Task: estimate the transition-state theory on r2SCAN+rVV10 result for the reaction O-H* + SiMe3(OMe) → O-SiMe3* + MeOH (SiMe3(OMe) = methoxytrimethylsilane) on amorphous HfO2 surface with an OH density of 6.7 nm⁻² (1.19 nm² cell, gas at 10 Pa) (remark: this method missed its lab check on sticking probabilities; one patch of a glass that a learned potential made).
Answer: Arrhenius Ea of the reaction from the adsorbed state at 250 °C 1.03 eV, log10(ν / s⁻¹) of the reaction out of the adsorbed state at 250 °C 11.8, decadic logarithm of the rate coefficient in s⁻¹ for reaction out of the adsorbed state at 250 °C 1.9, log10 of the reverse rate constant in s⁻¹ at 250 °C 3.6 and base-10 logarithm of the reactive sticking coefficient, 250 °C -5.7

Q: What does rev-vdW-DF2//r2SCAN+rVV10 give for AlMe2Cl adsorbed on dried amorphous SiO2, with strained, exposed Si and 1.4 free OH per nm² (coverage 0.69 per nm², reacted: split into AlCH3Cl (on O) and CH3 (on Si), 1 Al-C bond opened) (remark: the same calculation in r2SCAN+rVV10 missed its lab check; one small patch, and a learned potential made the glass; counts from the monomer, though the vapour can be largely dimers; the surface is metastable, as it has a lower form; other products may be lower)?
A: The E_ads for reactive adsorption from the gas phase (negative if exothermic) is -3.32 eV.

Q: What does HSE06 on r2SCAN geometries give for a Zn atom (bonded to 4 O at 1.89 to 1.98 Å) in amorphous InGaZnO4 (a-InGaZnO4) (defect-free, quenched sample 1) (remark: such values missed their lab check; a learned potential made the glass)?
A: The ⁶⁷Zn quadrupolar coupling constant C_Q is -13.0 MHz.

Task: estimate the r2SCAN+rVV10 result for the etch step (*Ge)3GeF + HF(g) → (*Ge)2GeF2 + *GeH (HF breaking the Ge-Ge back bond) on Ge(111), with one H on each top Ge atom (1.25 nm² cell) (remark: not checked against measurements).
Answer: adsorption energy of the pre-reaction complex (negative if exothermic) -0.47 eV and ΔE (separated reactants → product) 0.24 eV

Task: estimate the r2SCAN meta-GGA result for a Be substitutional on Ni (Be_Ni) in fluorite-type NiSi2 (remark: not checked against measurements).
Answer: relaxation volume ΔV_rel 1.5 Å³, strain derivative of the formation energy under tensile biaxial strain in the (001) plane -10 meV/% and ∂E_form/∂ε for [100] uniaxial loading with free lateral relaxation, tensile strain positive -3 meV/%

Q: What does DD-PBE0 give for N_O in amorphous In-Ga-Zn-O (In:Ga:Zn = 3:2:1) (at an O site originally bonded to Ga at 1.85 Å, Ga at 1.97 Å, In at 2.25 Å, In at 2.63 Å) (remark: a learned potential made the glass; not checked against measurements, and a related check on crystals missed; a single hole may be bound too weakly; one site in one model; includes a lasting rearrangement of the glass)?
A: The correlation energy U including structural relaxation is 0.02 eV.

Q: What does r2SCAN+rVV10 give for one Ar atom in H-free a-SiO_xC_y with 9 at.% C (cell composition Si42C10O64) (at one cell's bottleneck, in a ring of 6 Si, 1 C and 5 O atoms, centred 1.79 Å from the nearest atom of the undisturbed glass, closest contact Ar to O 2.44 Å, at the transition state) (remark: the glass is a bond-switching model)?
A: The argon partial charge from Bader analysis is -0.02 e, the largest shift in position of a host atom is 0.72 Å and the glass-network distortion energy ΔE_dist is 1.26 eV.

Task: estimate the r2SCAN meta-GGA result for a (100)-oriented CsCl-type RuAl surface ending in a layer of Al and carrying one H adatom per simulation cell (142 Å² surface cell).
Answer: average interfacial Al-H bond length (added atoms to substrate) 1.62 Å

Task: estimate the HSE06 on r2SCAN geometries result for Ni_Si at the extrinsic Frank partial in Si (Fd-3m) (Burgers vector 1/3⟨111⟩, line along ⟨110⟩, fault plane (111), core structure: 5/7 ring, with every atom fourfold, one defect per 15.4 Å of line) (remark: not checked against measurements).
Answer: ground-state charge of the core-segregated defect with EF at the middle of the band gap 0.00 e, equilibrium charge state q in the bulk for EF = E_VBM + Eg/2 -1 e, Fermi level above the bulk VBM at which the defect at the core changes between charge states 0 and -1 0.66 eV, bulk defect level (+1/0) above Ev 0.12 eV, bulk defect level (0/-1) above Ev 0.57 eV and bulk defect level (-1/-2) above Ev 1.09 eV

Q: What does PBEsol on HSE06 geometries give for a missing Ga atom complexed with an O substitutional on As (v_Ga–O_As) in ZB GaAs (charge 0, spin 1, about Cs symmetry, nucleus: As with 4 Ga at 2.45 to 2.47 Å, 4.09 Å from the atom with the most spin, mean of 2 alike)?
A: The ⁷⁵As nuclear quadrupole coupling constant is 6.76 MHz and the local spin population from Voronoi analysis is 0.038 electrons.

Task: estimate the r2SCAN+rVV10 result for the band of the symmetric N-H stretch of NH2 bonded to Si (2 modes per cell) at the reacting site after the step N-MoF5* + NH3 → N-MoF4(NH2)* + HF (earlier: MoF6 binds at N-H and loses F as HF; one surface proton had also moved) on β-Si3N4(0001) with NH2 and NH coverages of 6.0 and 6.0 nm⁻² (1.5 nm² cell) (remark: such values missed their lab check in r2SCAN+rVV10; the product may have lower forms).
Answer: position of the band's lowest-lying mode in the harmonic approximation 3494 cm-1 and ω_harm (highest mode of the band) 3510 cm-1

Task: estimate the B2GP-PLYP-D3(BJ)//ωB97X-D3(BJ) result for the electron-impact fragmentation of SnF2I gas into the cation SnFI⁺ and the atomic anion F⁻ (remark: not checked against measurements).
Answer: thermodynamic energy threshold E_thr at 0 K 8.67 eV

Task: estimate the harmonic transition-state theory on r2SCAN+rVV10//rev-vdW-DF2 result for the reaction SiI4* → SiI3* + I* on Si-terminated tetragonal MoSi2(112) precovered with 7.3 Si per nm² (1.24 nm² cell) (remark: the same calculation in rev-vdW-DF2 missed its lab check on clean surfaces' barriers; the search may have missed a lower arrangement of the layer).
Answer: log10(k1/s⁻¹), forward step, T = 200 °C 7.2, log10(k1/s⁻¹), forward step, T = 300 °C 8.2, log10(k1/s⁻¹), forward step, T = 400 °C 8.9 and log10 γ at 300 °C, γ = reaction probability per gas-surface collision -1.8

Task: estimate the ωB97M(2) with measured sublimation enthalpies result for MoCl4(g) + 4/3 (CH3)3CNH2(g) = Mo(s) + 4/3 CH3C(CH2)CH3(g) + 2/3 N2(g) + 4 HCl(g) (remark: the same calculation in ωB97M-V missed its lab check).
Answer: ΔH_rxn(298 K) 1.20 eV

Q: What does DFT-LDA give for monoclinic (P21/c) ZrO2 with Si on 6.25% of the cation sites (clamped to the polar phase's (001) plane at -1% biaxial strain, in its own lowest orientation, one quasi-random Zr30Si2O64 cell) (remark: not checked against measurements; the monoclinic phase is strongly distorted)?
A: The shortest cell edge in the pseudocubic setting is 4.954 Å, the intermediate edge length of the pseudocubic cell is 5.184 Å and the longest edge of the pseudocubic cell is 5.350 Å.

Q: What does CCSD(T)//ωB97X-D3(BJ) give for the gas-phase dissociative ionization e⁻ + ZnCp → Zn⁺ + Cp + 2 e⁻ (remark: not checked against measurements)?
A: The thermodynamic energy threshold E_thr at 0 K is 10.32 eV.

Task: estimate the r2SCAN+rVV10 result for a short-circuited capacitor of tetragonal P4mm BaTiO3(001) with O-terminated RuO2(110) electrodes (11 cation planes thick, ending in TiO2, rutile RuO2 strained to fit the film, abrupt single-domain model, planes counted from the interface that the polarization points away from) (remark: not checked against measurements).
Answer: average Bader charge of the cations in cation plane 1 2.24 e, average Bader charge of the cations in cation plane 2 1.56 e, average Bader charge of the cations in cation plane 3 2.27 e, average Bader charge of the cations in cation plane 4 1.56 e, average Bader charge of the cations in cation plane 5 2.28 e and average Bader charge of the cations in cation plane 6 1.56 e

Q: What does rev-vdW-DF2//r2SCAN+rVV10 give for the reaction Mo(NtBu)2(NMe2)2 → Mo(NtBu)2(NMe2)* + NMe2* (Mo(NtBu)2(NMe2)2 = bis(tert-butylimido)bis(dimethylamido)molybdenum) at a full inhibitor layer of ethanol (bound by EtOH → C2H5O* + ½ H2; 6.7 per nm²) on bare (100) face of TiN (1.78 nm² cell) (remark: not checked against measurements; from a constrained structure, not a true saddle)?
A: The transition-state energy referenced to the reactants at infinite separation is 3.70 eV, the surface reaction barrier starting from the adsorbed state is 4.26 eV and the inhibitor-induced shift in transition-state energy (inhibited minus uninhibited surface, each at its best site) is 5.88 eV.

Q: What does r2SCAN + spin-orbit coupling + a Boltzmann size-effect model give for In1 Li2 Pd1 (F-43m) (averaged over orientations, single crystal with fully diffuse surfaces) (remark: not checked against measurements; its bulk resistivity comes from a calculation that missed its lab check)?
A: The thin-film resistivity at 295 K and 5 nm thickness is 16.9 μΩ-cm, the thin-film resistivity at 295 K and 10 nm thickness is 12.7 μΩ-cm, the thin-film resistivity at 295 K and 20 nm thickness is 10.5 μΩ-cm and the thin-film resistivity at 295 K and 50 nm thickness is 9.19 μΩ-cm.

Q: What does ωB97X-D3(BJ) give for gaseous SnMe3(tBu)⁺ (doublet, cation of: (tert-butyl)trimethyltin)?
A: The Hirshfeld atomic charge of Sn is 0.63 e, the Hirshfeld group charge of each methyl ligand is -0.01 e, the Hirshfeld partial charge of the t-Bu group is 0.41 e, the Hirshfeld spin population on the Sn atom is 0.18, the Hirshfeld spin population ρ_spin of each coordinated methyl group is 0.03 and the Hirshfeld spin population on the tert-butyl ligand is 0.74.

Q: What does LAK on r2SCAN geometries give for F-43m SiGe containing 8.7×10²⁰ cm⁻³ of Ga_Ge defects (3.7% of Ge sites) (ordered alloy, periodic array of neutral dopants, at the undoped r2SCAN lattice, no spin-orbit coupling) (remark: the same calculation in HSE06 missed its lab check)?
A: The rigid-band m*_opt of the dopant-free host at matched hole concentration is 0.342 m0 and the unscreened plasma energy of the undoped host in the rigid-band approximation at the same hole concentration is 1.87 eV.

Q: What does rev-vdW-DF2 give for the dissociation of adsorbed AlHCl2 into adsorbed AlCl2 and H on Ni(111) (remark: the saddle is mainly another motion than the bond's breaking)?
A: The Al–H distance in the transition state, breaking bond is 1.61 Å, the ν_imag of the transition state (magnitude, slab frozen) is 349 cm-1, the Bader charge on the adsorbate in the transition state (net) is 0.12 e and the zero-point energy contribution to the forward activation barrier is -0.03 eV.

Q: What does r2SCAN with semicore states give for an O atom (bonded to 2 In and 1 Ga at 2.02 to 2.06 Å) in amorphous phase of In-Ga-Zn-O with 2:1:1 cation stoichiometry (defect-free, quenched sample 7) (remark: such values missed their lab check; a learned potential made the glass)?
A: The ¹⁷O quadrupolar coupling constant C_Q is 5.70 MHz.

Q: What does r2SCAN+rVV10 give for a 4-layer stack of WSi2N4 in AbBcBbA BcCaCcB AbBcBbA BcCaCcB stacking (sites lettered from the bottom, anions in capitals)?
A: The van der Waals gap between the facing atomic planes of layers 1 and 2 from the bottom is 2.996 Å, the van der Waals gap between the facing atomic planes of layers 2 and 3 from the bottom is 2.992 Å and the van der Waals gap between the facing atomic planes of layers 3 and 4 from the bottom is 2.996 Å.